First-principles data

At the rVV10 level, a neutral vacancy on the I sublattice (site 4 of 4) in TeI4 (tellurium tetraiodide) (P-1) (30-atom cell, I-rich) shows a defect formation enthalpy ΔHf of 1.6 eV.
According to DFT (PBEsol), Hg3Mg6Se4S2Te3 (Cm) has a V/N of 28 A^3/atom.